DFT results

r2SCAN+rVV10 gives Mg4MnN4F (space group I-4, No. 82) a maximum on-site magnetic moment of 1.62 μ_B, a net magnetization of 0.19 T and an energy by which FM order is favored over the best competing order of 7.2 meV per magnetic atom. GGA-PBE gives ZrFeSb (space group F-43m) a maximum on-site magnetic moment of 1.19 μ_B, a net magnetization of 0.20 T, a magnitude of the spin polarisation P at the Fermi energy of 100 % and an energy by which FM order is favored over the best competing order of 36 meV per magnetic atom. r2SCANh gives CoF3 (space group C222_1, No. 20) a maximum on-site magnetic moment of 3.11 μ_B, a net magnetization of 0.00 T and an energy by which FM order is favored over the best competing order of -107 meV per magnetic atom. Measurements on CoF3 (R-3c) find an ordered moment of 4.4 μB (for Co, 4.2 K). r2SCAN+U predicts that NiCrO(AsO4) (space group C2/c) has a maximum on-site magnetic moment of 2.44 μ_B, a net magnetization of 0.13 T and an energy by which FM order is favored over the best competing order of -14 meV per magnetic atom.